First-principles data

KLaO2 [R-3m, #166] (temperature: 300 K) was studied in r2SCAN, where its upper cut-off frequency enclosing 50% of the integrated spectral thermal conductivity κ(ω) for 100 nm grains equals 88 1/cm and its upper cut-off frequency enclosing 90% of the integrated spectral thermal conductivity κ(ω) for 100 nm grains equals 239 1/cm.

Within r²SCAN+U, FeVAsO6 [P42nm] (at 600 K) is found to have an upper cut-off frequency enclosing 50% of the integrated spectral thermal conductivity κ(ω) for 100 nm grains of 125 1/cm and an upper cut-off frequency enclosing 90% of the integrated spectral thermal conductivity κ(ω) for 100 nm grains of 311 1/cm.

Within r²SCAN+rVV10, NaPSn [P63mc, #186] (temperature: 600 K) is found to have an ω at 50% κph accumulation of 60 1/cm and an ω at 90% κph accumulation of 87 1/cm.

Within HSE06 with spin–orbit coupling, electrons in AuBr [P42/ncm] is found to have a (S²σ/τ)_max at T = 300 K of 18 ×10¹⁰ W/(m K² s), a (S²σ/τ)_max at T = 600 K of 46 ×10¹⁰ W/(m K² s) and a (S²σ/τ)_max at T = 900 K of 67 ×10¹⁰ W/(m K² s).

Mg2MoNbO6 [R3, #146] (temperature: 300 K) was studied in r²SCAN+U, where its κL along a equals 8.6 W/m·K, its lattice thermal conductivity along [010] equals 8.6 W/m·K and its κL along c equals 9.5 W/m·K.

CoCrInS3 [P21/m, #11] was studied in r2SCAN (remark: may be too low, without LO-TO splitting), where its upper limit of the phonon spectrum equals 375 1/cm.

Within r²SCAN+rVV10, Ba3Cl10Pb2 [R-3m, #166] is found to have an upper limit of the phonon spectrum of 208 1/cm, a maximum longitudinal phonon frequency at the Gamma point of 208 1/cm, a mean phonon frequency of 120 1/cm, a Debye temperature ΘD based on the mean phonon frequency ⟨ω⟩ of 229 K, a maximum phonon gap width Δω_max of 0 1/cm and an E_ZPE of 22.2 meV per atom.

HfH2Te [R3m] (at 300 K) was studied in r2SCAN, where its upper cut-off frequency enclosing 50% of the integrated spectral thermal conductivity κ(ω) for 100 nm grains equals 85 1/cm and its upper cut-off frequency enclosing 90% of the integrated spectral thermal conductivity κ(ω) for 100 nm grains equals 143 1/cm.

SrHfO3 [Pnma] was studied in r2SCAN, where its clamped-ion dielectric permittivity ε(∞) equals 4.08, its ionic dielectric constant ε_ion equals 25.4, its optical index n equals 2.02, its birefringence δ equals 0.009, its sub-bandgap reflectance equals 0.114 and its αel equals 8.26 Å³ per formula unit.

Within r2SCAN, AlO6ScZn3 [R3m, #160] (temperature: 300 K) is found to have an upper cut-off frequency enclosing 50% of the integrated spectral thermal conductivity κ(ω) for 100 nm grains of 120 1/cm and an upper cut-off frequency enclosing 90% of the integrated spectral thermal conductivity κ(ω) for 100 nm grains of 308 1/cm.

Holes in Pd2Si [P-62m] was studied in r²SCAN with spin–orbit coupling (remark: The undoped crystal's own electrons and holes change the coefficient by 10 μV/K or more up to 10²¹ per cm³ at 300 K, up to 10²¹ at 600 K and up to 10²¹ at 900 K, and the second set's often at heavier doping and lower temperature too. Those values hang on the overlap, and on giving electrons and holes the same relaxation time. HSE06 gives these bands no gap), where its S (300 K, doping 1e+18 cm⁻³) equals 5 uV/K, its S (300 K, doping 1e+19 cm⁻³) equals 5 uV/K, its S (300 K, doping 1e+20 cm⁻³) equals 5 uV/K and its S (300 K, doping 1e+21 cm⁻³) equals 5 uV/K.

Within r2SCAN, NaS2 [I-42d, #122] is found to have an upper limit of the phonon spectrum of 473 1/cm, a mean phonon frequency of 190 1/cm, a Debye temperature ΘD based on the mean phonon frequency ⟨ω⟩ of 364 K, a maximum phonon gap width Δω_max of 180 1/cm, an E_ZPE of 35.3 meV per atom and an isochoric specific heat capacity (298 K) of 0.784 kJ/(kg K).